{"compound": "Na3Ag2Cl5", "space_group": "No. 71", "system": "neutral vacant Ag site (Vac(Ag)), 30-atom cell, from the pure elements", "method": "MACE-MPA-0 (machine-learned potential)", "formation energy [eV]": 0.36}
{"compound": "In3P2As", "space_group": "Imm2", "system": "(010) surface, 6.3 Å film", "method": "PW91", "ionization potential (IP) [eV]": 5.01}